Crystal & Symmetry & Theory & net magnetization [μB/atom] \\
\hline
Cs2CrPS5 & P21 & r2SCAN+rVV10 & 0.0 \\
lithium perrhenate & Cm & PBE & 0.0 \\
P8Se12 & P-1 & r2SCAN+D4 & 0.0 \\
Rh4Ge3Sb6Te3 & R3 & r2SCAN & 0.0 \\